{"formula": "TiTa3Zr2N6", "sg": "R32", "xc": "PET-OMat-S (machine-learned potential)", "C44 [GPa]": 119.9, "ν_H": 0.279, "polycrystalline longitudinal elastic wave velocity v_l [km s⁻¹]": 6.742, "transverse elastic wave velocity in the polycrystal [km s⁻¹]": 3.734, "Debye temperature from elastic wave velocities [K]": 557.2}
{"formula": "trigonal CdZn2Te3", "sg": "No. 156", "case": "pressurized to 1.5 GPa", "xc": "PBEsol+D3(BJ)", "lowest optical-branch frequency at the BZ center (negative for an imaginary mode) [cm-1]": 14.52}